First-principles data

With SCAN, we obtain for an ultrathin sheet of Al$_2$Ga$_4$Se$_5$S (remark: doubtful: it includes the strain energy of another functional's geometry) an energy of mixing from Al6Se5S and Ga6Se5S as such sheets of -14.38 meV/atom.